Simulation summary

r2SCAN+rVV10 run on a-Al2O3 slab with 7.2 surface OH per nm², reaction [C5H7O2]* + AlMe2(OiPr) → Me* + [C5H7O2]AlMe(OiPr)* (AlMe2(OiPr) = isopropoxodimethylaluminium) at a full inhibitor layer of acetylacetone (enol) (bound by Hacac + OH* → C5H7O2* + H2O; 3.6 per nm²), less one molecule per cell,, 1.11 nm² cell (remark: one patch of a glass that a learned potential made; the slab has a lower form) finished: shorter reacting Al-O distance at the transition state = 1.85 angstrom, longer active Al-O distance in the transition state = 2.74 angstrom, shorter reacting C-Al distance at the transition state = 2.04 angstrom, longer active C-Al distance in the transition state = 2.64 angstrom